- rocksalt CTi, neutral vacancy on the Ti sublattice, Ti-rich case, periodic cell with 32 atoms: r²SCAN+rVV10 (remark: doubtful: it includes the strain energy of another functional's geometry) defect formation enthalpy ΔH_f 9.31 eV
- AgCuIn4 (I422, no. 97), neutral vacancy on the In sublattice, supercell size: 24 atoms, reference: pure elements: MACE-MPA-0 (machine-learned potential) defect formation enthalpy ΔH_f 0.50 eV
- Ga8LiNa (C2/m, no. 12), neutral interstitial Li, supercell size: 30 atoms, reference: pure elements: DFT-PBEsol defect formation enthalpy ΔH_f -0.21 eV
- CGeSi4 (P3m1, no. 156), neutral Si on the Ge site, supercell size: 24 atoms, reference: pure elements: DFT-PBEsol defect formation enthalpy ΔH_f -0.15 eV
- Cd4S3Se (P3m1, no. 156), neutral S on the Se site, supercell size: 32 atoms, reference: pure elements: DFT-PBE (remark: doubtful: it includes the strain energy of another functional's geometry) defect formation enthalpy ΔH_f -0.25 eV
- Se4SnTi (P3m1, no. 156), neutral vacancy on the Se sublattice (site 2 of 4), supercell size: 24 atoms, reference: pure elements: DFT (LDA) (remark: doubtful: it includes the strain energy of another functional's geometry) defect formation enthalpy ΔH_f 1.21 eV
- S3SeTaW (P3m1, no. 156), neutral vacancy on the S sublattice (site 1 of 3), supercell size: 24 atoms, reference: pure elements: SevenNet-l3i5 (machine-learned potential) (remark: doubtful: it includes the strain energy of another functional's geometry) defect formation enthalpy ΔH_f 2.80 eV
- KNiPS4 (P42/mnm, no. 136), neutral vacancy on the K sublattice, supercell size: 28 atoms, reference: pure elements: DFT-PBEsol defect formation enthalpy ΔH_f 3.09 eV
- C54 Ge2Ti (Fddd, no. 70), neutral vacancy on the Ti sublattice, Ge-rich case, periodic cell with 36 atoms: DFT-PBEsol defect formation enthalpy ΔH_f 1.72 eV
- C2GeSi (R3m, no. 160), neutral interstitial C, supercell size: 28 atoms, reference: pure elements: DFT-PBEsol defect formation enthalpy ΔH_f 5.80 eV
- C2SiTa (P3m1, no. 156), neutral C on the Si site (site 1 of 2), 32-atom supercell, +1.5% in-plane biaxial strain, (0001)-oriented in the ordered crystal's frame, pure-element reservoirs: DFT-PBE defect formation enthalpy ΔH_f 4.97 eV
- Se3Zr (P21/m, no. 11), neutral vacancy on the Se sublattice (site 2 of 3), Zr-rich case, periodic cell with 32 atoms: SevenNet-0 (machine-learned potential) (remark: doubtful: it includes the strain energy of another functional's geometry) defect formation enthalpy ΔH_f -1.05 eV
- GeN8Si2Sn3 (Pm, no. 6), neutral vacancy on the N sublattice (site 3 of 8), supercell size: 28 atoms, reference: pure elements: DFT-PBE defect formation enthalpy ΔH_f 1.89 eV
- N2SiZn (R3m, no. 160), neutral interstitial N, supercell size: 28 atoms, reference: pure elements: SevenNet-l3i5+D3(BJ) (machine-learned potential) defect formation enthalpy ΔH_f 2.19 eV
- BiSb5S4Te5 (P1), neutral Sb vacancy (site 3 of 5), 30-atom cell, from the pure elements: optB88-vdW (remark: doubtful: it includes the strain energy of another functional's geometry) defect formation enthalpy ΔH_f 1.84 eV
- AlIn7N8 (P-42m, no. 111), neutral interstitial H, supercell size: 32 atoms, reference: pure elements: DFT-PBE defect formation enthalpy ΔH_f 0.74 eV
- Al4As2GaP3 (Cm, no. 8), neutral P on the As site (next to 1 Al and 3 Ga), supercell size: 30 atoms, reference: pure elements: vdW-DF-C09 (remark: doubtful: it includes the strain energy of another functional's geometry) defect formation enthalpy ΔH_f -0.23 eV
- In7PAs6 (R3), neutral As vacancy (site 2 of 2), 28-atom cell, from the pure elements: DFT (r2SCAN) defect formation enthalpy ΔH_f 3.00 eV
- kochkarite (Bi4PbTe7), neutral Pb on the Bi site (site 1 of 2), supercell size: 36 atoms, reference: pure elements: DFT (LDA) (remark: doubtful: it includes the strain energy of another functional's geometry) defect formation enthalpy ΔH_f 0.27 eV
- Sn2S3Se (Ima2), neutral S interstitial, 24-atom cell, from the pure elements: DFT-PBEsol (remark: doubtful: it includes the strain energy of another functional's geometry) defect formation enthalpy ΔH_f 0.59 eV
- IrO4Ru (P-421m, no. 113), neutral vacancy on the O sublattice (next to 1 Ir and 2 Ru), supercell size: 24 atoms, reference: pure elements: DFT (r2SCAN) defect formation enthalpy ΔH_f 4.04 eV
- Cd3SSeTe (Imm2, no. 44), neutral S on the Se site, supercell size: 30 atoms, reference: pure elements: DFT (LDA) (remark: doubtful: it includes the strain energy of another functional's geometry) defect formation enthalpy ΔH_f -0.07 eV
- Ga2InN6Sc3 (P3m1, no. 156), neutral vacancy on the Ga sublattice (site 1 of 2), supercell size: 48 atoms, reference: pure elements: PET-OMat-S+D3(BJ) (machine-learned potential) defect formation enthalpy ΔH_f 5.16 eV
- InO3Y (R32, no. 155), neutral vacancy on the In sublattice, supercell size: 30 atoms, reference: pure elements: DFT-PBEsol defect formation enthalpy ΔH_f 8.68 eV
- MgCdZn3Se5 (Imm2), neutral Se vacancy (site 2 of 5), 30-atom cell, from the pure elements: SevenNet-l3i5 (machine-learned potential) defect formation enthalpy ΔH_f 3.58 eV
- Ba2O6SnZr (Fm-3m, no. 225), neutral vacancy on the Zr sublattice, supercell size: 40 atoms, reference: pure elements: DFT (LDA) (remark: doubtful: it includes the strain energy of another functional's geometry) defect formation enthalpy ΔH_f 17.49 eV
- SSeZn2 (P3m1, no. 156), neutral vacancy on the S sublattice (site 1 of 3), supercell size: 48 atoms, reference: pure elements: DFT (r2SCAN) defect formation enthalpy ΔH_f 4.21 eV
- MoSe2Te2Ti (P3m1, no. 156), neutral vacancy on the Te sublattice (next to 3 Ti), supercell size: 24 atoms, reference: pure elements: PBE+D3(BJ) defect formation enthalpy ΔH_f 1.21 eV
- HfMo3WZr (R3m, no. 160), neutral W on the Mo site, supercell size: 24 atoms, reference: pure elements: DFT-PBEsol defect formation enthalpy ΔH_f 0.01 eV
- CoNiSi4 (R-3m, no. 166), neutral interstitial Ni, supercell size: 24 atoms, reference: pure elements: vdW-DF-cx (remark: doubtful: it includes the strain energy of another functional's geometry) defect formation enthalpy ΔH_f 0.69 eV
- nickeline (AsNi) (P63/mmc, no. 194), neutral As on the Ni site, Ni-rich case, periodic cell with 32 atoms: LAK (remark: doubtful: it includes the strain energy of another functional's geometry) defect formation enthalpy ΔH_f 3.29 eV
- Al2Se4Zn (I-4, no. 82), neutral vacancy on the Al sublattice (site 1 of 2), supercell size: 35 atoms, reference: pure elements: DFT (r2SCAN) defect formation enthalpy ΔH_f 4.41 eV